Computed values

Crystal; Case; Functional; Remark; Result
SiGe (F-43m) with P on 1.56% of the Si sites (3.7×10²⁰ cm⁻³); ordered alloy, periodic array of neutral dopants, at the undoped r2SCAN lattice, no spin-orbit coupling; TASK on r2SCAN geometries; not checked against measurements; "energy of the L valley above the CBM (undoped) 0.541 eV; doping-induced change in the conduction valley offset EL − Ec -0.021 eV"
gaseous TaCl2I; name: dichloroiodotantalum; PBE0-D3(BJ)//ωB97X-D3(BJ); "not checked against measurements; probably a little low, as the bonds to iodine come out too short"; negative-ion vertical detachment energy 1.91 eV
an isolated pair of neutral Pd atoms; lowest electronic state found, spin-unrestricted; scalar-relativistic r2SCAN; -; "⟨S**2⟩ at r = 0.8 Å 1.04; ⟨S**2⟩ at r = 0.9 Å 2.02; ⟨S**2⟩ at r = 1 Å 2.02; ⟨S**2⟩ at r = 1.1 Å 6.01; ⟨S**2⟩ at r = 1.2 Å 6.01; ⟨S**2⟩ at r = 1.3 Å 2.01"
organosilicate glass (SiCOH) with CH2 as a quarter of its bridges (modelled as Si32C16O48H32); one N2 molecule, at one cell's lowest site, centred 2.7 Å from the nearest atom of the undisturbed glass, closest contact N to H 2.58 Å; rev-vdW-DF2 on r2SCAN+rVV10 geometries; "not checked against measurements; the glass is a bond-switching model"; dissolution energy (referenced to the free gas, negative if favorable) -0.26 eV